According to r2SCAN, TiGeO4 (#119) (-3.6% (110) biaxial strain) has an energy relative to the unstrained cell of 25.52 meV/atom and a mean in-plane stress, positive in tension of -10.57 GPa. According to r2SCAN, barium aluminum niobate (#225) (+1% axial strain in the [111] direction) has an energy relative to the unstrained cell of 1.272 meV/atom and a uniaxial stress, positive in tension of 3.195 GPa. At the PET-MAD-S 1.6 (machine-learned potential) level, ordered Mg0.4Cd0.6Se0.2Te0.8 (#160) ((10-10) biaxial strain, ε_∥ = +2.4%, ε_⊥ = 0) shows an energy relative to the unstrained cell of 10.19 meV/atom and a mean in-plane stress, positive in tension of 1.935 GPa. At the PET-MAD-S 1.6+D3(BJ) (machine-learned potential) level, HgBe3S3Se (#160) (+1% axial strain in the [11-20] direction) shows an energy relative to the unstrained cell of 0.523 meV/atom and a uniaxial stress, positive in tension of 0.972 GPa. According to PET-OMAD-S (machine-learned potential), Ta2Co (#140) (-2% (110) biaxial strain) has an energy relative to the unstrained cell of 8.972 meV/atom and a mean in-plane stress, positive in tension of -4.931 GPa. According to PET-OMAD-S (machine-learned potential), ordered Zn0.5Hg0.5Se0.5Te0.5 (#156) (-1.5% (001) biaxial strain) has an energy relative to the unstrained cell of 2.882 meV/atom and a mean in-plane stress, positive in tension of -1.157 GPa. According to LDA, BiSbAlS4Br (#8) (-1.6% (001) biaxial strain) has an energy relative to the unstrained cell of 3.556 meV/atom and a mean in-plane stress, positive in tension of -1.556 GPa. At the rVV10 level, Sn2PtS4Se2 (#12) (+0.5% (100) biaxial strain) shows an energy relative to the unstrained cell of 0.218 meV/atom and a mean in-plane stress, positive in tension of 0.296 GPa. According to SevenNet-l3i5 (machine-learned potential), RbCrS2 (#160) (+2% (10-10) biaxial strain) has an energy relative to the unstrained cell of 5.619 meV/atom and a mean in-plane stress, positive in tension of 2.018 GPa. At the SevenNet-0 (machine-learned potential) level, ordered Mg0.25Hg0.125Zn0.625Se (#156) (-1.5% axial strain in the [11-20] direction) shows an energy relative to the unstrained cell of 0.884 meV/atom and a uniaxial stress, positive in tension of -0.752 GPa. At the LDA level, InSbS3 (#12) ((100) biaxial strain, ε_∥ = +1%, ε_⊥ = 0) shows an energy relative to the unstrained cell of 1.851 meV/atom and a mean in-plane stress, positive in tension of 1.236 GPa. At the PET-OMat-S (machine-learned potential) level, L12 Au3Cu (applied [110]–[001] shear of +1.2%) shows an energy relative to the unstrained cell of 0.239 meV/atom and a shear stress of 0.386 GPa. At the PBEsol level, In3Al4P7 (#160) (+1.2% axial strain in the [1-100] direction) shows an energy relative to the unstrained cell of 1.052 meV/atom and a uniaxial stress, positive in tension of 1.257 GPa. At the r2SCAN level, rock-salt YN (Fm-3m) (+1.5% uniaxial strain along [001]) shows an energy relative to the unstrained cell of 2.907 meV/atom and a uniaxial stress, positive in tension of 4.120 GPa. According to r2SCAN, ordered Cs0.5Rb0.5H2N (#6) (-1.5% (001) biaxial strain) has an energy relative to the unstrained cell of 0.613 meV/atom and a mean in-plane stress, positive in tension of -0.406 GPa. At the AM05 level, Mg2Cd4TeSSe4 (#12) (-2.25% (001) biaxial strain) shows an energy relative to the unstrained cell of 8.286 meV/atom and a mean in-plane stress, positive in tension of -2.692 GPa.